Computed values

* MgCd2WN4 in I-42m: PET-MAD-S 1.6 (machine-learned potential) lowest zone-centre optic mode frequency (negative when imaginary) 114.6 cm⁻¹, κ_l,avg (300 K) 19.70 W/mK, in-plane (⊥ c) lattice thermal conductivity at room temperature 19.80 W/mK, c-axis component of the lattice thermal conductivity tensor at room temperature 19.48 W/mK, directionally averaged lattice thermal conductivity at room temperature without isotope scattering 20.51 W/mK
* HfZrN2O in I4mm: PET-OMat-S+D3(BJ) (machine-learned potential) lowest zone-centre optic mode frequency (negative when imaginary) 157.3 cm⁻¹, κ_l,avg (300 K) 11.73 W/mK, in-plane (⊥ c) lattice thermal conductivity at room temperature 14.12 W/mK, c-axis component of the lattice thermal conductivity tensor at room temperature 6.964 W/mK, directionally averaged lattice thermal conductivity at room temperature without isotope scattering 11.79 W/mK
* SrInF6 in Fm-3m: DFT-PBEsol lowest zone-centre optic mode frequency (negative when imaginary) 30.00 cm⁻¹
* NbZn2 in Immm, on the lattice of NbPd2: DFT-HSE06 lowest zone-centre optic mode frequency (negative when imaginary) 110.0 cm⁻¹
* SrPd2In in P63/mmc: PET-OMat-S (machine-learned potential) lowest zone-centre optic mode frequency (negative when imaginary) 38.25 cm⁻¹
* Ta4Nb2C3 in P3m1: DFT-PBEsol lowest zone-centre optic mode frequency (negative when imaginary) 59.83 cm⁻¹, phonon-induced electrical resistivity parallel to the basal plane at room temperature 19.94 micro-ohm cm, ρ_c (phonon-limited, 300 K) 17.49 micro-ohm cm, electron-phonon coupling parameter 0.181, conduction-electron mean free path at room temperature 15.56 nm
* Ga3In2P4Sb in Imm2, on the lattice of Ga3In2As4Sb: PET-MAD-S 1.6 (machine-learned potential) lowest zone-centre optic mode frequency (negative when imaginary) 49.20 cm⁻¹
* NiAu7 in Fm-3m: SevenNet-l3i5 (machine-learned potential) lowest zone-centre optic mode frequency (negative when imaginary) 41.65 cm⁻¹